First-principles data

compound & space group & system & method & remark & heat of formation [eV/atom] & experiment \\
\hline
TaWRu & P3m1, No. 156 & - & PBEsol & doubtful: it includes the strain energy of another functional's geometry & 0.17 & - \\
Nb$_{4}$Se$_{5}$Te$_{3}$ & P3m1, No. 156 & - & optB86b-vdW & doubtful: it includes the strain energy of another functional's geometry & -0.69 & - \\
Ta2NbCN2 & Cm & Cm order with 67% unlike pairs & PET-OMat-S (machine-learned potential) & - & -0.85 & - \\
Ru2SbS & Pmm2 & - & SevenNet-0 (machine-learned potential) & doubtful: it relaxed to a cell whose proportions differ from the given one's by over 8% & -0.09 & - \\
rock-salt HgTe & - & - & PET-OMat-S (machine-learned potential) & - & 0.00 & HgTe (F-43m): formation enthalpy -7.6 kcal/mol, or -0.165 eV/atom (298 K) \\
Nd2Co15Ga2 & R-3m & - & PBE & - & -0.08 & - \\
B$_{8}$N$_{7}$P & Cm, No. 8 & - & PBE & - & -0.87 & - \\
sodium palladium iodide Na2PdI6 & I4/mmm, tetragonal & - & PET-OMat-S (machine-learned potential) & - & -0.67 & - \\
CdGeSe$_{2}$ & P4mm, No. 99 & - & MACE-MPA-0 (machine-learned potential) & doubtful: it includes the strain energy of another functional's geometry & -0.09 & - \\
HgCd$_{3}$S$_{4}$ & Cm, No. 8 & - & PBE & - & -0.50 & - \\
CoCuAl$_{4}$ & P4/mmm, No. 123 & - & PBEsol & - & -0.23 & - \\
W$_{2}$Nb & I4/mmm, No. 139 & - & SevenNet-0 (machine-learned potential) & - & -0.17 & - \\